DFT results

r2SCAN+rVV10 gives monoclinic diselenium pentoxide (Se2O5) (P21/c) an effective mass of electrons of 1.20 m₀.
r2SCAN shifted to the HSE06 gap predicts that CsPdTc2O8 (C2/m) has a calculated excess of the optical onset over the energy gap of 0.04 eV, a direct absorption edge (α = 10 μm⁻¹) of 2.14 eV, a direct absorption coefficient at 589 nm of 6.3 per μm and a maximum theoretical PV efficiency for a 0.5-micrometer-thick absorber (direct absorption only) of 31.5 %.